Q: What does r2SCAN meta-GGA give for an O atom (neighbours Ga at 1.86 Å (which has 4 O), Ga at 1.91 Å (3 O), In at 2.09 Å (6 O); 3.94 Å from the defect) at an O vacancy holding one H (charge 0; as H on metal; the missing O was bonded to 1 In, 1 Ga and 1 Zn; nearest metals In at 1.9 Å, Zn at 2.1 Å, Ga at 2.3 Å, In at 3.3 Å and In at 3.4 Å) in In-Ga-Zn oxide (amorphous, 2:3:1 metal atomic ratio) (remark: not checked against measurements; a learned potential made the glass; it may ionize in a larger cell; this form is never the stable one in HSE06)?
A: The isotropic ¹⁷O hyperfine coupling is -57.6 MHz, the principal ¹⁷O hyperfine value (smallest in size) is -48.9 MHz, the principal ¹⁷O hyperfine value (middle in size) is -49.1 MHz and the principal ¹⁷O hyperfine value (largest in size) is -74.8 MHz.

Q: What does DFT (PBEsol) give for the indium impurity atom on the (0001) facet of hexagonal Ru (elemental ruthenium) in P6₃/mmc (In terrace adatom in the hcp position, close-packed type A step with a fourfold microfacet, unreconstructed (01-19) vicinal slab, step types alternating between A and B, terraces of mean width 10.5 Å, 8.1 Å of step length per In atom)?
A: The height above the unrelaxed terrace is 2.19 Å and the shortest In-Ru distance is 2.75 Å.

Task: estimate the r²SCAN+rVV10 result for the reaction Cl(g) → Cl(surface) on initially bare Ni(111), after adsorbing 9.6 Cl per nm² (0.62 nm² cell) (remark: this method missed its lab check).
Answer: mean reaction energy (from zero up to this coverage) -3.34 eV

Task: estimate the transition-state theory on HSE06-D3(BJ)//r²SCAN+rVV10 result for dimethylbis(methylcyclopentadienyl)hafnium adsorbed on a full inhibitor layer of bis(dimethylamino)dimethylsilane (bound by SiMe2(NMe2)2 + H* → SiC4H12N* + C2H7N; 2.1 per nm²), less one molecule per cell, on amorphous SiO2 with 4.1 OH per nm² (1.45 nm² cell) (remark: not checked against measurements; one patch of a glass that a learned potential made; the reference layer relaxed to a lower form; the slab has a lower form; with estimated vibrations).
Answer: Arrhenius activation energy of molecular desorption (250 °C) 0.91 eV, log10 of the rate constant of molecular desorption in s⁻¹ (150 °C) 7.5, log10 of the rate constant of molecular desorption in s⁻¹ (250 °C) 9.6 and log10 of the rate constant of molecular desorption in s⁻¹ (350 °C) 11.0

Task: estimate the B2GP-PLYP-D3(BJ)//ωB97X-D3(BJ) result for the gas-phase dissociative electron attachment e⁻ + GeF(NH2) → Ge(NH2)⁻ + F (remark: not checked against measurements).
Answer: thermochemical threshold energy at 0 K 5.33 eV

Task: estimate the RPBE//rev-vdW-DF2 result for the reaction SiClF2* → SiF2* + Cl* on Ru/Si-terminated CsCl-type RuSi(110) (remark: not checked against measurements).
Answer: reaction energy (each species adsorbed separately) 0.54 eV

Task: estimate the r²SCAN + T-matrix and Boltzmann transport result for a C dopant on a Sn site in rutile tin(IV) oxide in P4₂/mnm (charge state 0, off-center C resembling a vacancy-interstitial pair, defect density 1e20 cm⁻³, directional average) (remark: this method missed its lab check).
Answer: lattice thermal conductivity at 200 K 32.3 W/(m K), lattice thermal conductivity at 400 K 19.3 W/(m K) and lattice thermal conductivity at 600 K 14.1 W/(m K)

Task: estimate the ωB97M-V//ωB97X-D3(BJ) result for the gas-phase dissociation Ga(iPr)3⁺ → Ga(iPr)2 + iPr⁺ (remark: not checked against measurements).
Answer: dissociation energy at 0 K 2.54 eV